When a neutral interstitial H atom (H<sub>i</sub>) in orthorhombic ordered Si<sub>0.5</sub>Ge<sub>0.5</sub> [Imm2, orthorhombic] (32-atom simulation cell, Ge-rich chemical potentials) is calculated with r²SCAN (remark: doubtful: it includes the strain energy of another functional's geometry), the E<sub>f</sub> is 1.2 eV.